DFT results

| Formula | Space group | System | Method | Remark | Result |
|---|---|---|---|---|---|
| niobium nickel silicide NbNi$_{2}$Si$_{3}$ | P$\bar{4}$m2, tetragonal | lattice fixed to that of VNi$_{2}$Si$_{3}$ | r2SCAN | - | D(E) averaged from about 0.2 eV below to about 0.2 eV above E$_{F}$ 0.414 states/eV per atom |
| Au-Ag-Pd compound Au$_{6}$AgPd | Cmmm, orthorhombic | - | PBEsol | - | incompressibility 173 GPa |
| YZn3Ga4 | P4/mmm | - | PET-OMat-S (machine-learned potential) | - | lowest optical phonon frequency at Γ (imaginary shown as negative) -33.02 1/cm |
| tungsten iron silicide WFe$_{3}$Si$_{2}$ | P4/mmm, tetragonal | uniaxial strain ε = +0.75% along [100] | PBEsol | - | computed bandgap energy 0.00 eV |
| Cs4AuAgAs2 | C2/m | - | r2SCAN | doubtful | static relative permittivity 12.0 |
| ordered HgSnAs$_{1.5}$Sb$_{0.5}$ | C2, monoclinic | - | BEEF-vdW | - | atomic volume 32.2 A^3/atom |
| Mg2Zn5S7 | R3m | - | PBEsol | - | elastic Debye temperature θ$_{D}$ 342.9 K |
| TeSe$_{2}$ | R$\bar{3}$m, rhombohedral | - | MS-PBEl | doubtful: it includes the strain energy of another functional's geometry | relative total energy (C2 phase taken as zero) 0.690 meV per atom |
| calcium lanthanum tantalum oxide Ca$_{2}$LaTaO$_{6}$ | R$\bar{3}$, rhombohedral | - | PBEsol | - | lowest optical phonon frequency at Γ (imaginary shown as negative) 117.1 1/cm; average high-frequency dielectric constant 4.435; n$_{∞}$ (orientational average) 2.106; birefringence (n$_{e}$ − n$_{o}$) -0.004 |
| hafnium niobium carbide Hf$_{3}$NbC$_{4}$ | P4/mmm, tetragonal | lattice fixed to that of Hf$_{3}$ZrC$_{4}$ | PBEsol+DMFT | - | largest screened d-shell local moment in the paramagnetic phase 0.039 μ_B; instantaneous d-shell moment (maximum over sites) 1.646 μ_B; quasi-particle mass in units of the bare band mass 1.022 |
| Zn-Ag-Cu compound ZnAgCu | I4mm, tetragonal | - | PBEsol | - | lowest optical phonon frequency at Γ (imaginary shown as negative) 128.4 1/cm |
| strontium manganese hydride SrMn$_{2}$H$_{6}$ | P6/mmm, hexagonal | - | LDA+U | - | D(E) averaged from about 0.2 eV below to about 0.2 eV above E$_{F}$ 0.155 states/eV per atom; spin polarization near the Fermi level -65.34 %; max. atomic spin moment m$_{s}$ 3.803 μ_B |
| PbGeSe$_{2}$ | P4/nmm, tetragonal | - | PBEsol+SOC | doubtful: it includes the strain energy of another functional's geometry | formation energy per atom -0.30 eV/atom |
| Au-Ag-In compound AuAg$_{2}$In | I4/mmm, tetragonal | - | PET-OMAD-S (machine-learned potential) | - | incompressibility 103 GPa |
| Au-Cd compound AuCd$_{4}$ | I4/mmm, tetragonal | - | PBEsol | - | atomic volume 19.9 A^3/atom |
| Mg-Hf-Au compound MgHf$_{2}$Au$_{3}$ | P4/mmm, tetragonal | at 10 GPa | HSE06 | - | lowest optical phonon frequency at Γ (imaginary shown as negative) 62.11 1/cm |